## TmNi2B2C (thulium nickel borocarbide) (I4/mmm, tetragonal), applied [001]–[100] shear of +1.5%
DFT (PBE) results
average nearest-neighbor distance: 1.853 Å
d_min(Ni–first shell): 2.082 Å
longest Ni bond length in the first coordination shell: 2.091 Å

## GaAl3N4 (Cm), -1.5% biaxial strain in the (001) plane, other dimensions held
DFT (PBEsol) results
average nearest-neighbor distance: 1.878 Å
d_min(Al–first shell): 1.866 Å
longest Al bond length in the first coordination shell: 1.891 Å